[r2SCAN] orthorhombic SnTa₂Ti [Cmcm, orthorhombic]: density of states at the Fermi level with spin-orbit coupling = 0.93 per eV per atom
[r2SCAN] monoclinic AgAu₂Ba₂ [C2/m, monoclinic]: density of states at the Fermi level with spin-orbit coupling = 0.51 per eV per atom
[r2SCAN] orthorhombic Au₂Mg₅Pt [Pbam, orthorhombic]: density of states at the Fermi level with spin-orbit coupling = 0.33 per eV per atom
[r2SCAN] TaRhPd2 [P4/mmm]: density of states at the Fermi level with spin-orbit coupling = 0.14 per eV per atom
[r2SCAN] tetragonal Ni₃PdPt₁₂ [P4/mmm, tetragonal]: density of states at the Fermi level with spin-orbit coupling = 1.35 per eV per atom
[r2SCAN] tetragonal Cu₉EuSn₄ [I4/mcm, tetragonal]: density of states at the Fermi level with spin-orbit coupling = 0.30 per eV per atom
[r2SCAN] orthorhombic GaRu₆Ta₅ [Immm, orthorhombic]: density of states at the Fermi level with spin-orbit coupling = 0.76 per eV per atom
[r2SCAN] Hf3AgN [Cmcm]: density of states at the Fermi level with spin-orbit coupling = 0.60 per eV per atom
[r2SCAN] tetragonal Au₂Sc [I4/mmm, tetragonal]: density of states at the Fermi level with spin-orbit coupling = 0.34 per eV per atom
[r2SCAN] monoclinic O₆PtSr₂Zn [C2/m, monoclinic]: density of states at the Fermi level with spin-orbit coupling = 0.26 per eV per atom
[r2SCAN] tetragonal Pd₄Sn₆Y [I4̄2m, tetragonal]: density of states at the Fermi level with spin-orbit coupling = 0.49 per eV per atom
[r2SCAN] hexagonal CaGa₉Ir₂ [P6/mmm, hexagonal]: density of states at the Fermi level with spin-orbit coupling = 0.15 per eV per atom
[r2SCAN] monoclinic IrTa₈Ti₂ [C2/m, monoclinic]: density of states at the Fermi level with spin-orbit coupling = 1.12 per eV per atom, E_coh (SOC) = 7.04 eV atom⁻¹
[r²SCAN+rVV10] orthorhombic Se₃Sn₂Te [Pmn2₁, orthorhombic]: density of states at the Fermi level with spin-orbit coupling = 0.03 per eV per atom
[r2SCAN] orthorhombic CHf₃Ni [Cmcm, orthorhombic]: density of states at the Fermi level with spin-orbit coupling = 0.62 per eV per atom, E_coh (SOC) = 6.71 eV atom⁻¹
[r2SCAN] orthorhombic Au₂Ge₄La₃Rh₂ [Immm, orthorhombic]: density of states at the Fermi level with spin-orbit coupling = 0.54 per eV per atom
[r2SCAN] tetragonal Ba₂Pd₄Sn₃Y [P4̄m2, tetragonal]: density of states at the Fermi level with spin-orbit coupling = 0.53 per eV per atom
[r2SCAN] monoclinic Ge₄Hf₃Zr₂ [P2₁/c, monoclinic]: density of states at the Fermi level with spin-orbit coupling = 0.55 per eV per atom
[r2SCAN] Ca2FeIr3Ge4 [P-4m2]: density of states at the Fermi level with spin-orbit coupling = 0.51 per eV per atom
[r2SCAN] monoclinic N₅Sr₂W₂ [C2/m, monoclinic]: density of states at the Fermi level with spin-orbit coupling = 0.13 per eV per atom
[r2SCAN] IrPd2Al3 [P4/mmm]: density of states at the Fermi level with spin-orbit coupling = 0.24 per eV per atom
[r2SCAN] tetragonal BiP₂Pd₇ [I4/mmm, tetragonal]: density of states at the Fermi level with spin-orbit coupling = 0.50 per eV per atom
[r²SCAN+rVV10] monoclinic AuCl₅Ga [C2/c, monoclinic]: density of states at the Fermi level with spin-orbit coupling = 0.06 per eV per atom
[r²SCAN+rVV10] tetragonal BiIn₂Mg [P4/mmm, tetragonal]: density of states at the Fermi level with spin-orbit coupling = 0.37 per eV per atom
[r2SCAN] orthorhombic AlLiPt₂Sr₂ [Ibam, orthorhombic]: density of states at the Fermi level with spin-orbit coupling = 0.24 per eV per atom
[r2SCAN] Ti6PtSe2 [P-62m]: density of states at the Fermi level with spin-orbit coupling = 0.48 per eV per atom
[r²SCAN+rVV10] monoclinic InMo₆Te₆ [C2/m, monoclinic]: density of states at the Fermi level with spin-orbit coupling = 0.39 per eV per atom
[r²SCAN+rVV10] monoclinic AcCCl [C2/m, monoclinic]: density of states at the Fermi level with spin-orbit coupling = 0.36 per eV per atom
[r2SCAN] monoclinic Ir₂Ni₆V [C2/m, monoclinic]: density of states at the Fermi level with spin-orbit coupling = 0.89 per eV per atom, E_coh (SOC) = 5.12 eV atom⁻¹
[r2SCAN] tetragonal CoIr₂V [P4/mmm, tetragonal]: density of states at the Fermi level with spin-orbit coupling = 0.59 per eV per atom, E_coh (SOC) = 5.90 eV atom⁻¹
[r2SCAN] tetragonal AuGe₄Pd₃Y₂ [P4̄m2, tetragonal]: density of states at the Fermi level with spin-orbit coupling = 0.37 per eV per atom
[r2SCAN] hexagonal AsHfZr [P6̄2m, hexagonal]: density of states at the Fermi level with spin-orbit coupling = 0.62 per eV per atom